Mo3Al8 (space group C2/m), off-center Cl_Mo, the Mo 4i position, monoclinic angle 101° by PBEsol + defect scattering theory (remark: not checked against measurements; only the initial slope, as a whole at.% may add far less; may not be converged with the cell's size) → direction-averaged residual resistivity per atomic percent in the dilute limit 9400 μΩ cm per at.%
Cu(100) slab, initially bare, with Br surface coverage of 3.9 atoms per square nanometre, reaction Br(g) → Br(surface), in-plane supercell area: 1.01 nm2 by r2SCAN+rVV10 (remark: this method missed its lab check) → mean energy change of the reaction on going from zero to this coverage -3.57 eV
Bi3Ba4 (space group I-43d), r2SCAN-optimized geometry by HSE06 + Boltzmann transport with a constant mean free path (remark: not checked against measurements; without dispersion, so weakly bound layers or chains may lie too far apart) → orbital MR (B ⊥ I, Bλ = 100 T nm, three-axis average) 0.95 %, orbital MR (B ⊥ I, Bλ = 1000 T nm, three-axis average) 18 %, relative resistivity change from orbital motion in a longitudinal magnetic field, averaged over three axes at Bℓ = 100 T nm 0.46 %, relative resistivity change from orbital motion in a longitudinal magnetic field, averaged over three axes at Bℓ = 1000 T nm 5.2 %
Si2H6(ads) → 2 SiH3(ads) on Mo(110) with 7.1 preadsorbed F atoms per nm², periodic surface cell of 1.12 square nanometres by harmonic transition-state theory on rev-vdW-DF2 (remark: this method missed its lab check on clean surfaces' barriers; the layer rearranges into a higher form than its reference, and a lower one may exist; further bonds break past the saddle) → log10 γ (reaction probability per gas-phase collision with the surface, no blocking by the layer, 300 °C) 0.0
ZrCl4/a-SiO2 (dried surface, strained exposed Si, 1.4 free OH nm⁻²), coverage 0.69 per nm², reacted: split into ZrCl3 (on O) and Cl (on Si), 1 Zr-Cl bond opened by RPBE-D3//r2SCAN+rVV10 (remark: the same calculation in r2SCAN+rVV10 missed its lab check; one small patch, and a learned potential made the glass; the surface is metastable, as it has a lower form; other products may be lower) → reaction energy for chemisorption from the gas, with reaction at the surface (negative = exothermic) -2.72 eV
o-HfO2 (space group Pca21), oxygen divacancy (Va_O–Va_O), lowest-energy structure taken separately for each charge by HSE (remark: the pair may not be bound; not checked against measurements) → lowest eigenvalue of the elastic dipole tensor in charge state +2, with the Fermi level at the VBM (positive for lattice expansion) -3.3 eV, P2 (principal elastic dipole components ordered P1 ≤ P2 ≤ P3, positive = expansive), q = +2, EF = E_VBM -1.0 eV, highest elastic dipole principal value for the defect with charge +2, Fermi level at the top of the valence band (expansion positive) 1.9 eV
clean TiN(100) surface, butyltrihydroxysilane adsorbed, 1.16 nm² periodic slab model by r2SCAN+rVV10 → shortest Si–N distance between the molecule and the surface (Si in the molecule, N in the surface) 1.77 Å, shortest O–Ti distance between the molecule and the surface (O in the molecule, Ti in the surface) 2.15 Å, maximum Si-O bond strain in the molecule on adsorption 12 %, total Bader charge of the adsorbed molecule 0.00 e
clean (0001) surface of ruthenium, reaction [C2H5O]* + Ru(chd)(CO)3 → [C2H5O]Ru(chd)(CO)2* + CO (Ru(chd)(CO)3 = tricarbonyl(1,3-cyclohexadiene)ruthenium) at a full inhibitor layer of ethanol (bound by EtOH → C2H5O* + ½ H2; 5.7 per nm²), less one molecule per cell,, supercell area 1.57 nm², p_gas = 10 Pa by transition-state theory on optB88-vdW//r2SCAN+rVV10 (remark: not checked against measurements; from a constrained structure, not a true saddle; the top may be a constrained point on the way into the layer; with estimated vibrations) → log10(k/s⁻¹) from the adsorbed state at 250 °C 1.7
Rh on Zr's site in amorphous Ru50Zr50, mean over sites by PBEsol on r2SCAN geometries (remark: not checked against measurements; a learned potential made the glass; some hops end in hardly any well; only 1 site gave a value; sites were chosen for an easy hop of the host's atom) → ΔE‡ for the hop into a neighboring Zr vacancy 0.45 eV
AlCo (space group Pm-3m), random substitution of aluminum by cobalt, 11.8 per 100 lattice sites, i.e. 24% of the Al sublattice, ferromagnetic initialization by GGA-PBEsol → density of states at the Fermi level 0.90 states/(eV atom)
amorphous InGaZnO4 of low density (5.24 g/cm³), Ga atom (bonded to 4 O; 2.80 Å from the defect) at an O vacancy holding one H (charge -1; as H on metal; the missing O was bonded to 2 Ga and 2 Zn; nearest metals Ga at 1.8 Å, Zn at 2.5 Å, Ga at 2.9 Å, In at 3.3 Å and Zn at 3.5 Å) by LAK on r2SCAN geometries (remark: such values missed their lab check; a learned potential made the glass; it may ionize in a larger cell; metals trap two of the electrons, and in HSE06 such forms are almost never as stable as charge +1; includes a lasting rearrangement of the glass) → nuclear quadrupole coupling constant C_Q of ⁷¹Ga 30.4 MHz
aqueous cleavage of the Si-F bond of Si(OSiH3)2(OH)-F (a cluster model of fluorinated SiO2) by acid hydrolysis with H3O⁺, with 3 extra explicit water molecules and 1 M etchant, via an associative route by ωB97M-V/SMD//B3LYP-D4 (remark: this method missed its lab check; the change with temperature is unreliable; probably too high, as the hydronium must stay beside the bond) → Gibbs free energy of activation ΔG‡ at 80 °C for the greatest climb from the reactants or any previously reached minimum 101.8 kJ/mol, log10 of the pseudo-first-order Eyring rate constant per bond in s⁻¹ at 80 °C and 1 mol/L etchant -2.2, Gibbs free energy of activation ΔG‡ at 160 °C for the greatest climb from the reactants or any previously reached minimum 116.6 kJ/mol, log10 of the pseudo-first-order Eyring rate constant per bond in s⁻¹ at 160 °C and 1 mol/L etchant -1.1
a shorted capacitor of tetragonal (P4mm) BaTiO3 (001) between Rh-ended RhAl(001) electrodes, 17 cation planes thick, ending in BaO, CsCl-type RhAl strained to fit the film, abrupt single-domain model, at the interface that the polarization points toward by r2SCAN+rVV10 (remark: not checked against measurements; the electrode is strained by up to 5.7%) → distance between the film's outermost cation plane and the first electrode plane 3.02 Å, buckling of the first electrode layer 0.05 Å, net charge of the nearer electrode half by Bader partitioning, normalised to interface area -1.63 e/nm², ⟨q_Bader⟩ of the film's outermost O atoms -1.23 e, largest outward offset of the film's O from its terminal cation layer -0.13 Å
one titanium atom on a free-standing graphene sheet with a single carbon vacancy by HSE06+rVV10 on r2SCAN+rVV10 geometries (remark: the same calculation in r2SCAN+rVV10 missed its lab check) → maximum binding energy over all sites, relative to the free atom (positive = bound) 7.65 eV, energy at the top of the pass-through barrier, relative to the atom far from the sheet -3.77 eV, energy relative to an adatom on the pristine sheet at its deepest site -6.31 eV, relative energy of the pass-through transition state (zero: adatom on pristine sheet) -2.43 eV
polar orthorhombic ZrO2 (space group 29) with cation-site Mg at 3.12% and compensating O vacancies on 1.56% of the O sublattice, in-plane lattice fixed to the polar phase's (111) plane at -1% biaxial strain, most stable orientation of this phase, one Zr31MgO63 special quasirandom structure by r2SCAN+rVV10 (remark: not checked against measurements) → film energy relative to the polar orthorhombic phase (Pca2_1) film 0.0 meV per formula unit
gaseous 4-MeOC6H4NH2, name: 4-methoxyaniline by ωB97X-D3(BJ) → N–H bond length 1.009 Å, N–C bond length 1.408 Å, shortest C–C bond length 1.389 Å, longest C–C bond distance 1.405 Å, shortest C–H bond length 1.093 Å, length of the longest C–H bond 1.105 Å